Calculations on K2CdBr3Cl (Immm) with r2SCAN+rVV10 yield an electron effective mass mn* (density of states) of 0.49 m0, an effective density of states for electrons at T = 300 K of 8.6e+18 cm^-3, a gap to the next-higher conduction band of 2.03 eV, a hole effective mass mh* of 2.1 m0, a density-of-states mass md* for holes of 6.3 m0 and an effective density of states in the valence band at 300 K of 4e+20 cm^-3.
Calculations on Na4FeAl3O8 (P1) with r2SCAN+U yield an electron effective mass mn* (density of states) of 16 m0, an effective density of states for electrons at T = 300 K of 1.5e+21 cm^-3, an energy separation to the next conduction band of the same spin of 0.01 eV, an absolute energy difference between the majority- and minority-spin conduction band edges of 0.33 eV, a hole effective mass mh* of 17 m0 and a density-of-states mass md* for holes of 13 m0.
With r2SCAN+U, we obtain for FeGa2(PO4)3 (C2) an electron effective mass mn* (density of states) of 28 m0, an effective density of states for electrons at T = 300 K of 3.7e+21 cm^-3, an energy separation to the next conduction band of the same spin of 0.12 eV, a density-of-states mass md* for holes of 17 m0, an effective density of states in the valence band at 300 K of 1.8e+21 cm^-3 and a splitting between the top valence band and the next same-spin band of 0.07 eV.
With r2SCAN+rVV10, we obtain for MgCdSe₂ (P-4m2) an electron effective mass mn* (density of states) of 0.17 m0, an effective density of states for electrons at T = 300 K of 1.8e+18 cm^-3, a gap to the next-higher conduction band of 1.60 eV, a hole effective mass mh* of 0.97 m0, a density-of-states mass md* for holes of 2.0 m0 and an effective density of states in the valence band at 300 K of 7.1e+19 cm^-3.
Calculations on MnGa₂O₄ (Imma) with r2SCAN+U yield an electron effective mass mn* (density of states) of 0.27 m0, an effective density of states for electrons at T = 300 K of 3.5e+18 cm^-3, an energy separation to the next conduction band of the same spin of 2.58 eV, a hole effective mass mh* of 2.2 m0, a density-of-states mass md* for holes of 5.6 m0 and an effective density of states in the valence band at 300 K of 3.3e+20 cm^-3.
Calculations on K2EuBe2F8 (R-3m) with r2SCAN yield an electron effective mass mn* (density of states) of 0.38 m0, an effective density of states for electrons at T = 300 K of 5.8e+18 cm^-3, an energy separation to the next conduction band of the same spin of 1.74 eV, an absolute energy difference between the majority- and minority-spin conduction band edges of 0.37 eV, a density-of-states mass md* for holes of 48 m0 and an effective density of states in the valence band at 300 K of 8.3e+21 cm^-3.
Calculations on C₁₆H₁₆N₂O₅S (P2₁) with r2SCAN+rVV10 yield an electron effective mass mn* (density of states) of 5.7 m0, an effective density of states for electrons at T = 300 K of 3.4e+20 cm^-3, a gap to the next-higher conduction band of 0.00 eV, a hole effective mass mh* of 6.8 m0, a density-of-states mass md* for holes of 8.2 m0 and an effective density of states in the valence band at 300 K of 5.9e+20 cm^-3.
Calculations on Rb₂Ag₂ZrSe₂S₂ (C2) with r2SCAN+rVV10 yield an electron effective mass mn* (density of states) of 0.41 m0, an effective density of states for electrons at T = 300 K of 6.6e+18 cm^-3, a gap to the next-higher conduction band of 0.62 eV, a hole effective mass mh* of 0.90 m0, a density-of-states mass md* for holes of 2.5 m0 and an effective density of states in the valence band at 300 K of 9.8e+19 cm^-3.
Calculations on NaLiPdF₆ (P4₂nm) with r2SCAN yield an electron effective mass mn* (density of states) of 12 m0, an effective density of states for electrons at T = 300 K of 1e+21 cm^-3, a gap to the next-higher conduction band of 0.00 eV, a hole effective mass mh* of 7.8 m0, a density-of-states mass md* for holes of 11 m0 and an effective density of states in the valence band at 300 K of 9.4e+20 cm^-3.
Calculations on Tl3AsS4 (Pnma) with r2SCAN+rVV10 yield an electron effective mass mn* (density of states) of 3.1 m0, an effective density of states for electrons at T = 300 K of 1.4e+20 cm^-3, a gap to the next-higher conduction band of 0.00 eV, a hole effective mass mh* of 0.89 m0, a density-of-states mass md* for holes of 1.8 m0 and an effective density of states in the valence band at 300 K of 6e+19 cm^-3.
With r2SCAN+rVV10, we obtain for TlCu₂HfBr₈ (P-1) an electron effective mass mn* (density of states) of 4.2 m0, an effective density of states for electrons at T = 300 K of 2.2e+20 cm^-3, an energy separation to the next conduction band of the same spin of 2.05 eV, a hole effective mass mh* of 4.8 m0, a density-of-states mass md* for holes of 3.9 m0 and an effective density of states in the valence band at 300 K of 2e+20 cm^-3.
Calculations on Tl₄TiS₄ (P2₁/c) with r2SCAN+rVV10 yield an electron effective mass mn* (density of states) of 7.0 m0, an effective density of states for electrons at T = 300 K of 4.7e+20 cm^-3, a gap to the next-higher conduction band of 0.00 eV, a hole effective mass mh* of 3.2 m0, a density-of-states mass md* for holes of 5.8 m0 and an effective density of states in the valence band at 300 K of 3.5e+20 cm^-3.
Calculations on NaNpTe₂O₈ (P-1) with r2SCAN yield an electron effective mass mn* (density of states) of 39 m0, an effective density of states for electrons at T = 300 K of 6.2e+21 cm^-3, a gap to the next-higher conduction band of 0.33 eV, a hole effective mass mh* of 2.2 m0, a density-of-states mass md* for holes of 3.8 m0 and an effective density of states in the valence band at 300 K of 1.8e+20 cm^-3.
Calculations on Cs₂TlGaF₆ (Fm-3m) with r2SCAN yield an electron effective mass mn* (density of states) of 4.9 m0, an effective density of states for electrons at T = 300 K of 2.7e+20 cm^-3, a gap to the next-higher conduction band of 0.51 eV, a hole effective mass mh* of 1.5 m0, a density-of-states mass md* for holes of 3.9 m0 and an effective density of states in the valence band at 300 K of 1.9e+20 cm^-3.
With r2SCAN, we obtain for SrSeF₆ (Fm-3m) an electron effective mass mn* (density of states) of 5.2 m0, an effective density of states for electrons at T = 300 K of 2.9e+20 cm^-3, a gap to the next-higher conduction band of 0.12 eV, a hole effective mass mh* of 1.5 m0, a density-of-states mass md* for holes of 3.5 m0 and an effective density of states in the valence band at 300 K of 1.6e+20 cm^-3.
With r2SCAN+rVV10, we obtain for Dy2CdTe4 (Fd-3m) an electron effective mass mn* (density of states) of 0.15 m0, an effective density of states for electrons at T = 300 K of 1.5e+18 cm^-3, a gap to the next-higher conduction band of 1.20 eV, a hole effective mass mh* of 0.58 m0, a density-of-states mass md* for holes of 1.3 m0 and an effective density of states in the valence band at 300 K of 3.9e+19 cm^-3.